At the r2SCAN on r2SCAN+rVV10 geometries level, a slab model of the orthorhombic Pca21 Hf<sub>0.5</sub>Zr<sub>0.5</sub>O<sub>2</sub> (100) surface (free-standing, 6 cation layers) (polar axis: c, ordering: alternate Hf and Zr planes, adsorbate loading per face: 1 HCl per 26 Å²) (remark: not checked against measurements; sensitive to the arrangement of H) shows a vacuum-level shift on going from the negatively to the positively polarised face of -0.22 eV.
At the r2SCAN on r2SCAN+rVV10 geometries level, a slab model of the orthorhombic Pca21 HfO<sub>2</sub> (111) surface (free-standing, 5 cation layers) (polarization along c, NH substituted for O on both surfaces, 2 per surface per 45 Å² cell) (remark: not checked against measurements; sensitive to the arrangement of H) shows a vacuum-level shift on going from the negatively to the positively polarised face of -1.49 eV.